DFT results

Compound & Symmetry & Case & Functional & Remark & Result \\
\hline
non-crystalline SiO$_{2}$ carrying 4.1 OH per nm² of surface & - & I atom (bonded to Hf; I-Hf 2.82 Å; one of 2 alike) of intact adsorbed HfI4, at a coverage of 0.69/nm² & r2SCAN on r2SCAN+rVV10 geometries & one small patch, and a learned potential made the glass; the surface is metastable, as it has a lower form & Bader effective charge of iodine in the ground state -0.57 e; q$_{Bader}$(I) with the core hole (hole charge included) 0.09 e; increase in the adsorbate's Bader electron population with the core hole (an overestimate of the charge transfer) 0.08 \\
H$_{3}$O⁺-mediated Ga–P bond hydrolysis in GaCl$_{2}$(H$_{2}$O)–PH$_{2}$ (GaP cluster model) in aqueous solution & - & 3 additional explicit water molecules, 1 M etchant, hydrolysis & LC-ωPBE-D3(BJ)/SMD//B3LYP-D4 & this method missed its lab check; the change with temperature is unreliable; the metal has fewer neighbors than in many solids, so may react far more easily than its film; the metal may hold too few waters; ωB97M-V's barriers on metals are below measured ones & log10 k (Eyring, per bond, k in s⁻¹, 80 °C, 1 M etchant) 4.2; log10 k (Eyring, per bond, k in s⁻¹, 160 °C, 1 M etchant) 3.9 \\
O$_{8}$Ta$_{3}$ & Pmma & - & rev-vdW-DF2 & open d shells are described poorly without a U & closest O–O separation 2.419 Å; shortest oxygen-tantalum distance 1.906 Å; closest Ta–Ta separation 3.330 Å \\
the reaction SiCl2F2* → SiClF2* + Cl* on Si/Ti-terminated C54-TiSi2(131) (axes a < b < c) & - & - & RPBE//rev-vdW-DF2 & - & energy barrier for the surface reaction from the adsorbed initial state 0.34 eV; E$_{TS}$ − E(gas-phase reactant) 0.35 eV \\
NaCl-type GaN with 16.7% Zn and 16.7% Zr substitution on the cation sublattice & - & 0 GPa, Ga$_{32}$Zn$_{8}$Zr$_{8}$N$_{48}$ quasirandom supercell, single configuration & LDA & the same calculation in HSE06 missed its lab check & theoretical band gap E$_{g}$ (counting any defect levels) 1.41 eV \\
the reaction Al(CH3)3* + CuCl* → Al(CH3)3Cl* + Cu* on Al-terminated θ-CuAl2(001) & - & - & harmonic transition-state theory on rev-vdW-DF2 & this method missed its lab check on barriers & log10 of the forward rate constant in site⁻¹ s⁻¹ at 200 °C and unit coverages 7.8; log10 of the forward rate constant in site⁻¹ s⁻¹ at 300 °C and unit coverages 8.6; log10 of the forward rate constant in site⁻¹ s⁻¹ at 400 °C and unit coverages 9.1 \\
clean silicon (001) surface with a 2×1 reconstruction & - & reaction SiH3Cl(g) → SiH2Cl* + H* (dissociative adsorption) at neighbouring atoms of two dimers in one row (bare Ge and bare Ge), periodic surface cell, 2.36 nm² & rev-vdW-DF2//r2SCAN+rVV10 & not checked against measurements & adsorption energy prior to reaction, negative for binding -0.36 eV \\
4H-CSi & - & antimony substitutional on carbon (Sb$_\text{C}$), 4H polytype, C(h) site, neutral charge state, 1 unpaired electron, defect concentration 1×10²⁰ cm⁻³, directionally averaged & PBEsol (partly with r2SCAN force constants) + T-matrix and Boltzmann transport & the same calculation in r2SCAN missed its lab check; leaves out scattering by the defect's spin or reorientation; from a small supercell, whose images affect the defect strongly; sensitive to a small gap between the defect's levels & κ$_{L}$ at 200 K 171 W/m·K; κ$_{L}$ at 400 K 101 W/m·K; κ$_{L}$ at 600 K 75.2 W/m·K \\
B-O bond-breaking reaction of water with the borosilicate glass model B(OH)$_{2}$-OSi(OH)$_{3}$ in aqueous solution (aided by HF) & - & 1 M etchant, 3 more waters treated explicitly, associative channel & ωB97M-V/SMD//B3LYP-D4 & this method missed its lab check & maximum Gibbs energy rise from the reactants or any minimum to a later transition state at 25 °C 55.9 kJ mol⁻¹; log10 k (Eyring, per bond, k in s⁻¹, 25 °C, 1 M etchant) 3.0; log10 k$_{Eyring}$ (second order, per bond, k in L mol⁻¹ s⁻¹, dilute limit, 25 °C) 3.0 \\
beta-Ga$_{2}$O$_{3}$ & - & defect pair of a nitrogen substitutional on oxygen and a nitrogen substitutional on oxygen (N$_\text{O}$–N$_\text{O}$), charge +1, spin 1/2, on the O site with 3 Ga at a mean 1.87 Å and the O site with 3 Ga at a mean 1.87 Å, about C2h symmetry, nucleus: O with 3 Ga at 1.84 to 1.95 Å, 3.18 Å from the atom with the most spin, mean of 4 alike & HSE06 & this charge is never the stable one & oxygen-17 hyperfine interaction tensor eigenvalue closest to zero 1.03 MHz; intermediate-magnitude principal value of the ¹⁷O hyperfine tensor 1.19 MHz; ¹⁷O A-tensor eigenvalue of largest magnitude -6.89 MHz; core-polarization contribution to the ¹⁷O isotropic hyperfine coupling constant 2.08 MHz \\
AlMo$_{3}$ & Pm$\bar{3}$n & V_Al–O complex, O uptake from H$_{2}$O with H$_{2}$ evolution, at a site bordered by 4 Mo, counting the cost of creating the vacancy by moving one Al to its elemental phase & r2SCAN & not checked against measurements & heat of solution without zero-point correction 4.52 eV; ZPE-corrected solution energy 4.29 eV \\
W_2 adsorbed on NH-for-N substituted TiN(111) (the next N layer fully replaced by NH) & - & lowest-energy isomer identified, without surface reaction & r2SCAN+rVV10 & this method missed its lab check; rests on an intact structure that is metastable against reacting with the surface; an idealized termination & island binding energy per atom with respect to well-separated adatoms (> 0 if bound) 0.42 eV; binding energy of one atom to the rest of the adsorbed cluster, relative to an isolated adatom (positive if bound) 0.83 eV; energy per atom relative to the bulk metal 3.83 eV; cluster binding energy per atom with respect to atoms in vacuum (> 0 if bound) 4.52 eV \\
reaction Nb(N(CH3)2)2* → Nb(CH3NCH2)(N(CH3)2)* + H* on Si-terminated NbSi2(10-12) & - & - & optB88-vdW//rev-vdW-DF2 & this method puts whole depositions too far uphill & reaction energy at infinite separation of the adsorbed species -0.04 eV \\
B3 AlP & - & antimony substitutional on phosphorus (Sb$_\text{P}$), neutral, defect concentration 1 × 10²⁰ cm⁻³ & r2SCAN + T-matrix and Boltzmann transport & this method missed its lab check & κ$_{L}$ (300 K, boundary MFP 20 nm) 11.0 W/m·K; κ$_{L}$ (300 K, boundary MFP 100 nm) 21.2 W/m·K; κ$_{L}$ (300 K, boundary MFP 1000 nm) 32.3 W/m·K \\
gas-phase ion-pair formation e⁻ + TiF(NMe2) → TiF⁺ + NMe2⁻ + e⁻ & - & - & PBE0-D3(BJ)//ωB97X-D3(BJ) & not checked against measurements & thermochemical threshold E$_{th}$(0 K) 10.03 eV \\
reaction NH* + O* → OH* + N* on N-terminated ε-TaN(10-11) & - & - & harmonic transition-state theory on optB88-vdW//rev-vdW-DF2 & the same calculation in rev-vdW-DF2 missed its lab check on barriers; a much lower path may exist & log10 of the forward rate constant in site⁻¹ s⁻¹ at 200 °C and unit coverages -9.1; log10 of the forward rate constant in site⁻¹ s⁻¹ at 300 °C and unit coverages -5.3; log10 of the forward rate constant in site⁻¹ s⁻¹ at 400 °C and unit coverages -2.6; log10 k$_{b}$ (s⁻¹ per site, unit coverages) at 300 °C 4.1 \\
GeO$_{2}$ glass & - & reaction Ge-O + H2 → Ge-H + H-O of one molecule with one Ge-O bond, at one 1.77 Å bond picked for a low transition state and for a low product, with the attacked Ge bonded to 4 O, and the leaving O to 2 Ge at an angle of 114° to the bond, in the product & r2SCAN+rVV10 & a learned potential made the glass; reducing the cations instead may be far more favourable & d(Ge–O) between the attacked and leaving atoms 2.96 Å; separation between the Ge under attack and the incoming molecule's attacking H 1.50 Å; attacking hydrogen–transferred hydrogen separation 3.32 Å; separation between the departing oxygen and the hydrogen being transferred 0.98 Å \\
the gas-phase dissociation HfCl2 → HfCl + Cl & - & - & B2GP-PLYP-D3(BJ)//ωB97X-D3(BJ) & not checked against measurements; spin-contaminated & BDE(0 K) 5.24 eV \\
reaction Hf(N(CH3)2)(NH2)* + H* → Hf(NH2)* + HN(CH3)2* on Hf/N-terminated HfN(100) & - & - & harmonic transition-state theory on RPBE//rev-vdW-DF2 & the program warned about an electronic state; the saddle is only one stage's, and another may be higher; DFT didn't follow the whole path & log10 of the forward rate constant in site⁻¹ s⁻¹ at 200 °C and unit coverages -14.0; log10 of the forward rate constant in site⁻¹ s⁻¹ at 300 °C and unit coverages -9.2; log10 of the forward rate constant in site⁻¹ s⁻¹ at 400 °C and unit coverages -5.9; log10 k$_{b}$ (s⁻¹ per site, unit coverages) at 300 °C 6.7 \\
polar orthorhombic (Pca21) Hf0.5Zr0.5O2 with In on 12.5% of the cation sites and Ta on 12.5% of the cation sites & - & stress-free, one quasi-random Hf12Zr12In4Ta4O64 cell, single domain, axis 1 the long one and 3 along the polarization as counted from fluorite & LDA & not checked against measurements & stiffness tensor element c$_{11}$ 373 GPa; stiffness tensor element c$_{22}$ 389 GPa; stiffness tensor element c$_{33}$ 370 GPa; stiffness tensor element c$_{23}$ 134 GPa; stiffness tensor element c$_{13}$ 115 GPa; stiffness tensor element c$_{12}$ 155 GPa \\
Si segregated at the Σ9 (221)[1$\bar{1}$0] symmetric tilt grain boundary in fcc Ir & - & solute coverage of one atom per 0.89 nm² & PBEsol & only its sign in r2SCAN was checked against measurements & Rice-Wang change in cleavage work per impurity atom (negative when embrittling), impurity left in place on cleavage -0.90 eV \\
p(2×1)-O/Mo(110) (0.5 ML, threefold hollow) & - & surface Mo atom (bonded to O and 10 Mo, and to Mo of the adsorbate; 1.0 Å below the adsorbate-free surface's top heavy atom; one of 2 alike) beside reacted Mo(C6H6)2 (split into C6H6Mo (on Mo and O) and C6H6 (with no bond to the surface)), at a coverage of 0.89/nm² & r2SCAN ΔSCF on r2SCAN+rVV10 geometries & its lab check passed, but had no case like this; other products may be lower & binding energy E$_{b}$ of the molybdenum 3d5/2 level with respect to the Fermi energy after calibration to one experimental line 228.08 eV; XPS chemical shift of Mo 3d5/2 from the substrate component 0.18 eV; initial-state Mo 3d5/2 chemical shift referenced to the substrate signal 0.30 eV; Mo 3d5/2 core-level shift from the substrate line (final-state part only) -0.12 eV \\
electron-attachment-induced cleavage of vapor-phase N$_{2}$H into neutral N$_{2}$ and the atomic hydrogen anion & - & parent molecule: diazenyl radical & PBE0-D3(BJ)//ωB97X-D3(BJ) & not checked against measurements; the neutral has a lower form & thermochemical threshold E$_{th}$(0 K) -0.68 eV \\
gaseous RuF3⁺ & - & triplet, cation of: ruthenium trifluoride & ωB97M-V//ωB97X-D3(BJ) & a ground state's spin is unsure & electronic energy of the S = 2 state relative to the S = 1 state 0.12 eV \\
non-crystalline Al$_{2}$O$_{3}$ carrying 7.2 OH per nm² of surface & - & Cl atom (bonded to Si; accepting 2 H bonds from O) of intact adsorbed SiH3Cl, at a coverage of 0.90/nm² & HSE06 ΔSCF on r2SCAN+rVV10 geometries & its lab check passed, but had no case like this; one small patch, and a learned potential made the glass; the surface is metastable, as it has a lower form; a bond of the surface opens & Cl 2p3/2 XPS peak position on a binding-energy scale zeroed at the adsorbate-free surface's vacuum level and calibrated with one measured line 203.37 eV \\
the gas-phase dissociative ionization e⁻ + c-C5HF7 → C5HF6 (SMILES F[C]1C(F)=CC(F)(F)C1(F)F) + F⁺ + 2 e⁻ & - & parent molecule: 1,3,3,4,4,5,5-heptafluorocyclopentene & B2GP-PLYP-D3(BJ)//ωB97X-D3(BJ) & this method's mean absolute error is over its lab check's limit & thermochemical threshold E$_{th}$(0 K) 21.79 eV \\
monoclinic HfO$_{2}$ & - & tantalum substitutional on hafnium (Ta$_\text{Hf}$), charge 0, spin 1/2, about C1 symmetry, nucleus: Hf with 7 O at 2.04 to 2.24 Å, 3.42 Å from the atom with the most spin & PBEsol on HSE06 geometries & - & N↑ − N↓ in the atom's Voronoi cell 0.013 electrons \\
AlRu & Pm$\bar{3}$m & V_Ru–C complex, C coordinated by 2 Al and 3 Ru, vacancy formation energy included, C referenced to diamond and removed Ru to elemental Ru & r2SCAN & not checked against measurements; a site further from the vacancy may bind it more & heat of solution without zero-point correction 2.95 eV \\
C & Fd-3m & As on C's site next to a vacancy of C, in its lowest form at each charge & HSE06 & - & (+/0) thermodynamic transition level above the valence band edge 0.54 eV; pressure derivative of the (+1/0) level position above the valence-band maximum -2 meV/GPa; ∂(E$_{CBM}$ − ε(+1/0))/∂P 7 meV/GPa \\
CH$_{3}$CH(CH$_{3}$)OH* dissociation to CH$_{3}$CH(CH$_{2}$)OH* + H* at the (111) surface of nickel & - & - & rev-vdW-DF2 & - & transition-state C–H bond length for the bond being broken 1.53 Å; imaginary frequency of the transition state (magnitude, rigid slab) 917 1/cm; q$_{Bader}$(ads) at the TS -0.12 e; zero-point energy correction to the forward activation energy -0.16 eV \\
beta-N$_{4}$Si$_{3}$ & - & gold interstitial (Au$_\text{i}$), charge 0, spin 1/2, about C3h symmetry, nucleus: Si with 4 N at 1.73 Å, 6.06 Å from the atom with the most spin, mean of 6 alike & r2SCAN on HSE06 geometries & the isotropic part lacks core polarization & ²⁹Si isotropic hyperfine coupling constant -1.11 MHz; anisotropic part b of the silicon-29 hyperfine interaction (where A∥ = a + 2b) -0.05 MHz \\
P42/nmc-phase Hf$_{0.5}$Zr$_{0.5}$O$_{2}$ with 3.12% O-site vacancies left uncompensated & - & film constrained in plane to the (111) net of the polar phase, biaxially strained by -2%, own lowest-energy orientation, alloy modeled by one Hf$_{16}$Zr$_{16}$O$_{62}$ SQS & r2SCAN & the same calculation in r2SCAN+rVV10 missed its lab check; the tetragonal cell is distorted, and is tetragonal only on average; linear only in small fields; functionals disagree widely & average low-frequency dielectric constant at constant strain 26.3; clamped static out-of-plane κ for a fourfold axis about 55° to the film normal 23.9; minimum principal value of the static relative permittivity tensor at fixed strain 16.5; middle principal static relative permittivity at fixed strain 28.9; ε$_{max}$^S (static, largest principal value) 33.4 \\